{"compound": "Tl2MnSnTe4(110) surface", "space_group": "I-42m, no. 121", "method": "DFT (r2SCAN)", "remark": "may be polar", "surface energy [J/m2]": 0.36}
{"compound": "double perovskite Ca2AlNbO6(001) surface", "method": "DFT (r2SCAN)", "surface energy [J/m2]": 1.41}
{"compound": "Mn8Ge(011) surface", "space_group": "Fmmm, no. 69", "method": "DFT (r2SCAN)", "surface energy [J/m2]": 1.55}
{"compound": "LaBi3Ni4O12(1-12) surface", "space_group": "P1, no. 1", "method": "r2SCAN+U", "surface energy [J/m2]": 1.01}
{"compound": "MoB(001) surface", "space_group": "I41/amd, no. 141", "method": "DFT (r2SCAN)", "surface energy [J/m2]": 2.90}
{"compound": "K2NiF4-type CaNdAlO4(001) surface", "space_group": "I4mm, no. 107", "method": "DFT (r2SCAN)", "remark": "may be polar", "surface energy [J/m2]": 1.36}
{"compound": "Y2Ni3Si5(010) surface", "space_group": "Ibam, no. 72", "system": "non-spin-polarized", "method": "DFT (r2SCAN)", "surface energy [J/m2]": 1.53}
{"compound": "CoAl6(201) surface", "space_group": "Cmcm, no. 63", "system": "non-spin-polarized", "method": "DFT-PBEsol", "surface energy [J/m2]": 1.13}
{"compound": "AgPN2(112) surface", "space_group": "I-42d, no. 122", "method": "DFT (r2SCAN)", "surface energy [J/m2]": 1.66}
{"compound": "Ag2CdGeS4(101) surface", "space_group": "I-4, no. 82", "method": "r2SCAN+rVV10", "surface energy [J/m2]": 0.51}
{"compound": "In3Te2(0001) surface", "space_group": "R-3m, no. 166", "method": "DFT (r2SCAN)", "surface energy [J/m2]": 0.07}
{"compound": "Ba3Ge2B6O16(110) surface", "space_group": "P-1, no. 2", "method": "DFT (r2SCAN)", "remark": "may be polar", "surface energy [J/m2]": 0.82}